Crystal & Symmetry & Case & Functional & Remark & Result \\
\hline
Sn$_2$Pd$_9$Hf & P4/mmm, #123 & neutral Hf$_{\mathrm{Pd}}$ (site 1 of 4), 24-atom cell & r²SCAN & - & density of states N(E) averaged over approximately E$_F$ ± 0.4 eV 0.422 states/eV per atom \\
Cu$_2$Au$_6$Ag$_2$Mn & C2/m, #12 & - & HSE & - & magnetic moment 0.4 μB/atom \\
ordered Ta$_{0.5}$Nb$_{0.5}$SiP & P4mm, #99 & neutral V$_{\mathrm{Si}}$, 24-atom cell & r²SCAN & - & density of states N(E) averaged over approximately E$_F$ ± 0.4 eV 0.300 states/eV per atom \\
(010)-oriented Al$_6$Co$_5$Ir surface & Cmmm, #65 & 6.1 Å film & GGA-PBEsol & - & E$_{surf}$ 2.5 J/m^2 \\
(10$\bar{1}$1)-oriented Sn$_4$Cu$_2$Ag surface & R$\bar{3}$m, #166 & 7.4 Å film & HSE & - & calculated band gap E$_g$ 0.0 eV \\
CsAuTe2Se & C2/c & (110) surface, 11.6 Å film & GGA-PBEsol & - & electron affinity 3.6 eV \\
HfNb3CN2 & C2 & V substituting for Nb (site 3 of 3), 1 in 15 & N12 & doubtful: it includes the strain energy of another functional's geometry & substitutional energy 0.5 eV \\
TaHfK$_2$O$_6$ & Fm$\bar{3}$m, #225 & neutral V$_{\mathrm{K}}$, 40-atom cell & r²SCAN & - & density of states N(E) averaged over approximately E$_F$ ± 0.4 eV 0.564 states/eV per atom \\
Ge$_{11}$Si & Pm, #6 & neutral V$_{\mathrm{Ge}}$ (site 3 of 11), 48-atom cell & DFT-LDA & - & calculated E$_{LUMO}$ − E$_{HOMO}$ 0.000 eV \\
VSnO4 & I41md & (110) surface, 9.2 Å film & DFT-LDA & - & density of states N(E) averaged over approximately E$_F$ ± 0.2 eV 0.422 states/eV per atom; spin polarization P close to the Fermi level 61.01 %; maximum spin magnetic moment on a single atom 1.208 Bohr magnetons \\
MnCoPtAl & F-43m & - & GGA-PBEsol & - & V/N 13 Å³ per atom \\
ordered HfVSi$_{0.5}$Ge$_{0.5}$ & Cmcm, #63 & - & SOGGA & - & calculated band gap E$_g$ 0.0 eV \\
(110)-oriented ordered RuGe$_{0.5}$Sn$_{0.5}$ surface & P4/mmm, #123 & 8.7 Å film & r²SCAN & - & average distance from each atom to its closest neighbor 2.597 Å; vertical distance between the film's topmost and bottommost nuclei 7.061 Å; minimum distance between any two atoms 2.524 Å \\
UIrGa5 & P4/mmm & Si substituting for Ga (12-fold site), 1 in 20 & MACE-MPA-0 (machine-learned potential) & - & substitutional energy 0.2 eV \\
AlKSiO$_4$ & I$\bar{4}$, #82 & neutral Si$_{\mathrm{i}}$, 28-atom cell & GGA-PBEsol & - & calculated maximum gap around the Fermi energy 2.783 eV; calculated E$_{LUMO}$ − E$_{HOMO}$ 0.900 eV \\
Pt$_3$Si & Pnma, #62 & Cu$_{\mathrm{Pt}}$ (site 2 of 2), 1 in 24 & r²SCAN & - & density of states N(E) averaged over approximately E$_F$ ± 0.4 eV 0.300 states/eV per atom \\
(110)-oriented ZnAgMn surface & P4/nmm, #129 & 5.9 Å film & DFT-LDA & doubtful: it includes the strain energy of another functional's geometry & E$_{surf}$ 1.9 J/m^2 \\
CoMg & Fd$\bar{3}$m, #227 & neutral Co$_{\mathrm{Mg}}$, 24-atom cell & GGA-PBEsol & - & density of states N(E) averaged over approximately E$_F$ ± 0.4 eV 1.045 states/eV per atom; spin polarization P close to the Fermi level -46.05 %; net spin magnetization integrated over the cell 15.02 Bohr magnetons; maximum spin magnetic moment on a single atom 1.590 Bohr magnetons \\
AlGaBN$_3$ & P2$_1$, #4 & Ge$_{\mathrm{B}}$, 1 in 6 & r²SCAN & - & substitutional energy 4.8 eV \\
Pd$_4$PtNb & Cmmm, #65 & neutral Pt$_{\mathrm{Nb}}$, 36-atom cell, from the pure elements & r2SCAN+D3(BJ)-ATM & doubtful: it includes the strain energy of another functional's geometry & formation enthalpy 1.6 eV \\
(0001)-oriented D019 Ir$_3$W surface & - & 6.6 Å film & BLYP & - & density of states N(E) averaged over approximately E$_F$ ± 0.2 eV 0.803 states/eV per atom \\
InSiTe$_3$ & P$\bar{3}$1m, #162 & - & GGA-PBEsol & - & calculated maximum gap around the Fermi energy 0.415 eV; calculated E$_{LUMO}$ − E$_{HOMO}$ 0.415 eV \\
HgAg$_2$SiS$_2$Se$_2$ & C2, #5 & Cl$_{\mathrm{S}}$, 1 in 8 & r²SCAN & - & a-axis lattice constant 12.84 Å; lattice parameter b 5.868 Å; c lattice constant 5.862 Å; average distance from the dopant site to its nearest neighbor 2.105 Å; per-atom volume change ΔV/V$_0$ 3.269 % \\
NiIrGe$_2$ & Pmc2$_1$, #26 & neutral V$_{\mathrm{Ge}}$ (next to 2 Ge, 2 Ir and 4 Ni), 32-atom cell, from the pure elements & GGA-PBEsol & - & formation enthalpy 3.0 eV \\